Calculated properties

Within r2SCAN+rVV10 shifted to the HSE06 gap, potassium tin selenide (KSnSe3) (P-1) is found to have a theoretical onset above band gap of 0.42 eV, an onset of direct absorption at 10 per μm of 2.57 eV, a direct absorption at 589 nm of 2.0 per μm and an efficiency of an ideal solar cell 0.5 μm thick by direct absorption of 16.5 %.

KSb5S8 (Pc) was studied in r2SCAN+rVV10 shifted to the HSE06 gap, where its theoretical onset above band gap equals 0.05 eV, its onset of direct absorption at 10 per μm equals 2.54 eV, its direct absorption at 589 nm equals 0.00 per μm and its efficiency of an ideal solar cell 0.5 μm thick by direct absorption equals 17.1 %.

K2TlAsBr6 (R3) was studied in r2SCAN shifted to the HSE06 gap + SOC, where its theoretical onset above band gap equals 0.09 eV, its onset of direct absorption at 10 per μm equals 2.70 eV, its direct absorption at 589 nm equals 1.5 per μm and its efficiency of an ideal solar cell 0.5 μm thick by direct absorption equals 21.9 %.

BiRuSbO6 (P-31c) was studied in r2SCAN shifted to the HSE06 gap, where its theoretical onset above band gap equals 0.03 eV, its onset of direct absorption at 10 per μm equals 1.79 eV, its direct absorption at 589 nm equals 25 per μm and its efficiency of an ideal solar cell 0.5 μm thick by direct absorption equals 27.1 %.